compound	symmetry	case	method	remark	result
LaCd2SnGe	I4mm	-	HISS	-	cell volume per atom 24.9 Å³/atom
half-Heusler LiZnAs	F-43m	-	PBEsol	-	K0 60 GPa
Ga2SiSe	I-42d, #122	-	LDA	-	cell volume per atom 22.6 Å³/atom
Y3Zr3Sb5As	Cm, #8	-	r²SCAN	-	enthalpy of formation -1.13 eV/atom
CsRb2TaSe4	I-42m, #121	in the unit cell of CsRb2TaPo4	r2SCANh	-	theoretical band gap Eg 3.05 eV
PdCu4	I4/m, #87	under uniaxial strain of +0.75% in the [001] direction	MACE-MPA-0 (machine-learned potential)	without LO-TO splitting	highest phonon wavenumber at q = 0 (without LO–TO splitting) 206 1/cm
Al5P2AsSb2	R3m	-	r²SCAN	-	lowest ω_opt(Γ) (< 0 if imaginary) 45.15 1/cm
CsZn4BiAs2	P4/mmm, #123	under uniaxial strain of +1% in the [001] direction	PET-OMat-S (machine-learned potential)	-	cell volume per atom 26.5 Å³/atom